First-principles data

the RPA on a reaction (on r2SCAN's orbitals) predicts that GaV2O4 in I41/amd (reaction: release_O2) has a RPA decomposition energy per O$_2$ released of 7.72 eV per molecule.